CF3C(O)2CHC(CF3)O* → hfac* + O* over iridium(100), hfac: hexafluoroacetylacetonate by harmonic transition-state theory on RPBE//rev-vdW-DF2 => log10(k_1/s⁻¹), forward step, T = 200 °C 8.7, log10(k_1/s⁻¹), forward step, T = 300 °C 9.4, log10(k_1/s⁻¹), forward step, T = 400 °C 9.8, base-10 logarithm of the per-site reverse rate constant in s⁻¹ at 300 °C and unit coverages 2.1
reaction Hf(CH3O)(MeCp)2(CH3)(NH2)* → Hf(CH3O)(MeCp)2(CH3)* + NH2* on Hf/N-terminated HfN(100) by harmonic transition-state theory on optB88-vdW//rev-vdW-DF2 (remark: the same calculation in rev-vdW-DF2 missed its lab check on barriers) => log10(k_1/s⁻¹), forward step, T = 200 °C 0.5, log10(k_1/s⁻¹), forward step, T = 300 °C 2.6, log10(k_1/s⁻¹), forward step, T = 400 °C 4.1, base-10 logarithm of the per-site reverse rate constant in s⁻¹ at 300 °C and unit coverages -1.0
reaction Al(CH3CH(CH2)CH3)3* → Al(CH3CH(CH2)CH3)2* + CH3CH(CH2)CH3* on Al-terminated RuAl(100) precovered with 1.2 dmbd per nm², 1.61 nm² cell, dmbd: 2,3-dimethylbutadiene by harmonic transition-state theory on r²SCAN+rVV10//rev-vdW-DF2 (remark: the same calculation in rev-vdW-DF2 missed its lab check on clean surfaces' barriers; may be too fast, as any rise to the separated fragments isn't counted) => log10(k_1/s⁻¹), forward step, T = 200 °C -1.4, log10(k_1/s⁻¹), forward step, T = 300 °C 0.8, log10(k_1/s⁻¹), forward step, T = 400 °C 2.3
the reaction MoO2(acac)2* → MoO(acac)2* + O* on Mo(110) precovered with 5.7 CH3 per nm², 1.75 nm² cell, acac: acetylacetonate by harmonic transition-state theory on RPBE//rev-vdW-DF2 (remark: no saddle, and the path may rise further; may be too fast, as any rise to the separated fragments isn't counted) => log10(k_1/s⁻¹), forward step, T = 200 °C 8.7, log10(k_1/s⁻¹), forward step, T = 300 °C 9.4, log10(k_1/s⁻¹), forward step, T = 400 °C 9.9, log₁₀ of the reaction probability per gas-surface collision at 300 °C, without blocking by the layer -11.6
Ru(tmm)(CO)3* → Ru(CO)3* + tmm* on Ru(10-15) precovered with 11.8 H per nm², 1.69 nm² cell, tmm: trimethylenemethane by harmonic transition-state theory on optB88-vdW//rev-vdW-DF2 (remark: the same calculation in rev-vdW-DF2 missed its lab check on clean surfaces' barriers; a ligand is bound by another atom than usual; may be too fast, as any rise to the separated fragments isn't counted) => log10(k_1/s⁻¹), forward step, T = 200 °C 5.5, log10(k_1/s⁻¹), forward step, T = 300 °C 6.9, log10(k_1/s⁻¹), forward step, T = 400 °C 7.9
the reaction Ni(CH2CHCH2)2* → Ni(CH2CHCH2)* + CH2CHCH2* on Al-terminated Ni2Al3(10-11) by harmonic transition-state theory on optB88-vdW//rev-vdW-DF2 (remark: the same calculation in rev-vdW-DF2 missed its lab check on barriers) => log10(k_1/s⁻¹), forward step, T = 200 °C 10.3, log10(k_1/s⁻¹), forward step, T = 300 °C 10.7, log10(k_1/s⁻¹), forward step, T = 400 °C 11.0, base-10 logarithm of the per-site reverse rate constant in s⁻¹ at 300 °C and unit coverages 3.5, log10 of the reaction probability per gas-surface collision at 300 °C 0.0
reaction Zr(CH2)(CH3)Cp2* → Zr(CH3)Cp2* + CH2* on Al-terminated D023-ZrAl3(110) by harmonic transition-state theory on r²SCAN+rVV10//rev-vdW-DF2 (remark: the same calculation in rev-vdW-DF2 missed its lab check on barriers; the barrier may be too low, as DFT didn't follow the whole path) => log10(k_1/s⁻¹), forward step, T = 200 °C 1.8, log10(k_1/s⁻¹), forward step, T = 300 °C 3.8, log10(k_1/s⁻¹), forward step, T = 400 °C 5.2, base-10 logarithm of the per-site reverse rate constant in s⁻¹ at 300 °C and unit coverages 2.5
the reaction Rh(EtCp)(cod)* + O* → Rh(EtCp)* + cyclo[CH(O)CH2CH2CHCHCH2CH2CH]* on Rh(211) precovered with 7.9 O per nm², 1.78 nm² cell, cod: 1,5-cyclooctadiene by harmonic transition-state theory on r²SCAN+rVV10//rev-vdW-DF2 (remark: the same calculation in rev-vdW-DF2 missed its lab check on clean surfaces' barriers; the layer rearranges into a higher form than its reference, and a lower one may exist; the barrier may be too high, as the path starts above the reactants' lowest state; only an estimate, as no saddle converged; the slab's lower magnetic state isn't used; may be too fast, as any rise to the separated fragments isn't counted) => base-10 logarithm of the per-site forward rate constant in s⁻¹ at 200 °C and unit coverages -12.6, base-10 logarithm of the per-site forward rate constant in s⁻¹ at 300 °C and unit coverages -7.9, base-10 logarithm of the per-site forward rate constant in s⁻¹ at 400 °C and unit coverages -4.6
surface reaction Al(C2H5)3I* → Al(C2H5)3* + I* over θ-CuAl2(101) (Al/Cu termination) by harmonic transition-state theory on rev-vdW-DF2 (remark: this method missed its lab check on barriers; only an estimate, as no saddle converged) => log10(k_1/s⁻¹), forward step, T = 200 °C 10.8, log10(k_1/s⁻¹), forward step, T = 300 °C 11.1, log10(k_1/s⁻¹), forward step, T = 400 °C 11.4, base-10 logarithm of the per-site reverse rate constant in s⁻¹ at 300 °C and unit coverages 7.7
the reaction Mo(NH3)(PF3)5* → Mo(NH2)(PF3)5* + H* on Mo/N-terminated β-Mo2N(001) by harmonic transition-state theory on r²SCAN+rVV10//rev-vdW-DF2 (remark: the same calculation in rev-vdW-DF2 missed its lab check on barriers) => log10(k_1/s⁻¹), forward step, T = 200 °C 7.9, log10(k_1/s⁻¹), forward step, T = 300 °C 8.7, log10(k_1/s⁻¹), forward step, T = 400 °C 9.3, base-10 logarithm of the per-site reverse rate constant in s⁻¹ at 300 °C and unit coverages -1.6
the reaction TiI4* + Si* → TiI3* + SiI* on Si/Ti-terminated C54-TiSi2(131) (axes a < b < c) by harmonic transition-state theory on rev-vdW-DF2 (remark: this method missed its lab check on barriers; a lower path, on which other bonds change too, may exist) => base-10 logarithm of the per-site forward rate constant in s⁻¹ at 200 °C and unit coverages -3.6, base-10 logarithm of the per-site forward rate constant in s⁻¹ at 300 °C and unit coverages -0.8, base-10 logarithm of the per-site forward rate constant in s⁻¹ at 400 °C and unit coverages 1.2, base-10 logarithm of the per-site reverse rate constant in s⁻¹ at 300 °C and unit coverages -1.6
the reaction Si2Cl6* → 2 SiCl3* on Si-terminated CoSi2(111) precovered with 16.1 Si per nm², 1.12 nm² cell by harmonic transition-state theory on rev-vdW-DF2 (remark: this method missed its lab check on clean surfaces' barriers; a lower path, on which other bonds change too, may exist; only an estimate, as no saddle converged; may be too fast, as any rise to the separated fragments isn't counted) => log10(k_1/s⁻¹), forward step, T = 200 °C -1.4, log10(k_1/s⁻¹), forward step, T = 300 °C 1.1, log10(k_1/s⁻¹), forward step, T = 400 °C 2.9, log10 of the reaction probability per gas-surface collision at 300 °C -12.2
splitting of surface-bound SiH3Cl into adsorbed SiH3 and one chlorine adatom on the silicon-terminated (112) face of tetragonal MoSi2 precovered with 16.9 fluorine atoms per square nanometer, lateral cell area: 1.24 nm² by harmonic transition-state theory on r²SCAN+rVV10//rev-vdW-DF2 (remark: the same calculation in rev-vdW-DF2 missed its lab check on clean surfaces' barriers; the surface itself rearranges; the layer has a lower arrangement that the search missed; may include a further rebuilding of the surface) => log10(k_1/s⁻¹), forward step, T = 200 °C -18.5, log10(k_1/s⁻¹), forward step, T = 300 °C -13.3, log10(k_1/s⁻¹), forward step, T = 400 °C -9.7
the reaction SiH2I2* → SiHI2* + H* on Si-terminated TaSi2(10-12) precovered with 9.2 Cl per nm², 1.53 nm² cell by harmonic transition-state theory on r²SCAN+rVV10//rev-vdW-DF2 (remark: the same calculation in rev-vdW-DF2 missed its lab check on clean surfaces' barriers; the surface itself rearranges; the layer rearranges into a lower form than its reference; it may split as it lands; the layer has a lower arrangement that the search missed; counts from the reactant's rearranged layer; the top may be too high, as its layer is in a higher form than the reactant's; may include a further rebuilding of the surface; the layer is metastable) => log10(k_1/s⁻¹), forward step, T = 200 °C -11.3, log10(k_1/s⁻¹), forward step, T = 300 °C -7.1, log10(k_1/s⁻¹), forward step, T = 400 °C -4.1
the reaction Ti(CH3CH(CH3)O)4* → Ti(CH3CH(CH2)O)(CH3CH(CH3)O)3* + H* on Si/Ti-terminated Ti5Si3(0001) by harmonic transition-state theory on RPBE//rev-vdW-DF2 (remark: the program warned about an electronic state) => log10(k_1/s⁻¹), forward step, T = 200 °C 0.4, log10(k_1/s⁻¹), forward step, T = 300 °C 2.5, log10(k_1/s⁻¹), forward step, T = 400 °C 4.0, base-10 logarithm of the per-site reverse rate constant in s⁻¹ at 300 °C and unit coverages -2.7, log10 of the reaction probability per gas-surface collision at 300 °C -12.5
elementary step SiH4* → SiH3* + H* on NiSi(111) (Ni/Si termination, PF3 precoverage 2.6 nm⁻²), lateral cell area: 1.16 nm² by harmonic transition-state theory on optB88-vdW//rev-vdW-DF2 (remark: the same calculation in rev-vdW-DF2 missed its lab check on clean surfaces' barriers) => log10(k_1/s⁻¹), forward step, T = 200 °C 8.8, log10(k_1/s⁻¹), forward step, T = 300 °C 9.3, log10(k_1/s⁻¹), forward step, T = 400 °C 9.6, base-10 logarithm of the per-site reverse rate constant in s⁻¹ at 300 °C and unit coverages -0.8, log₁₀ of the reaction probability per gas-surface collision at 300 °C, without blocking by the layer -2.1